{"formula": "Nb3SeI3Br4", "sg": "P3m1", "xc": "r2SCAN+rVV10", "Nb 4d orbital occupancy per atom": 4.1, "occupied Nb 4d band center relative to the valence band maximum [eV]": -2.28, "Se 4p orbital occupancy per atom": 4.2, "occupied Se 4p band center relative to the valence band maximum [eV]": -2.86, "I 5p orbital occupancy per atom": 5.2, "occupied I 5p band center relative to the valence band maximum [eV]": -2.50}
{"formula": "Zr4IrPt", "sg": "P4/mcc", "xc": "r2SCAN meta-GGA", "Zr 4d orbital occupancy per atom": 3.0, "occupied Zr 4d band center relative to the Fermi level [eV]": -1.77, "Ir 5d orbital occupancy per atom": 7.9, "occupied Ir 5d band center relative to the Fermi level [eV]": -3.38, "Pt 5d orbital occupancy per atom": 8.9, "occupied Pt 5d band center relative to the Fermi level [eV]": -4.17}